First-principles data

## 2H-MoS2 [P63/mmc], C on S's site, 2H polytype, at the measured lattice, charge -2, atom: S with 3 Mo at 2.42 Å and 1 C at 2.76 Å, 2.8 Å from the defect
r²SCAN results
QTAIM atomic charge of S in the ground state: -0.65 e
Δq_Bader(S) relative to the pristine bulk: -0.02 e

## bare Cu(111) surface, S atom (bonded to 2 O, and to Cu of the surface) of intact adsorbed SO2, 1.14 nm⁻² coverage
r2SCAN on r2SCAN+rVV10 geometries results
atoms-in-molecules (AIM) charge on S in the ground state: 1.59 e
final-state Bader charge of S, including the core-hole charge: 1.11 e
increase in the adsorbate's Bader electron population with the core hole (an overestimate of the charge transfer): 0.87

## bare Ir(111), S atom (bonded to 2 O, and to 2 Ir of the surface) of intact adsorbed SO2, coverage 0.98 per nm²
r2SCAN on r2SCAN+rVV10 geometries results
atoms-in-molecules (AIM) charge on S in the ground state: 1.91 e
final-state Bader charge of S, including the core-hole charge: 1.34 e
increase in the adsorbate's Bader electron population with the core hole (an overestimate of the charge transfer): 0.99

## 2H-tungsten disulfide [P63/mmc], defect pair of C replacing S and a W-site vacancy, 2H polytype, experimental lattice constants, charge state 0
r²SCAN results
Bader charge on a single S atom at 4.4 Å from the defect centre: -0.67 e
Bader charge on a single S atom at 4.7 Å from the defect centre: -0.70 e

## wurtzite zinc oxide [P63mc], defect pair of Li replacing Zn and S replacing O, charge -1, atom: S with 3 Zn at 2.22 to 2.23 Å and 1 Li at 2.27 Å, part of the defect
r²SCAN results
QTAIM atomic charge of S in the ground state: -1.02 e

## monoclinic hafnium oxide, defect pair of S replacing O and interstitial H, charge +1, on the O site with 3 Hf at 2.04 to 2.14 Å, atom: S with 5 Hf at 2.37 to 3.20 Å and 8 O at 2.67 to 3.02 Å, part of the defect
r²SCAN results
QTAIM atomic charge of S in the ground state: -1.11 e